First-principles data

Compound, Theory, Barrier height from the adsorbed reactant to the transition state [eV]
"loss of one F atom from adsorbed SiCl₂F to the Co/Si-terminated CoSi₂(110) surface, leaving SiCl₂* and F*", RPBE//rev-vdW-DF2, 0.43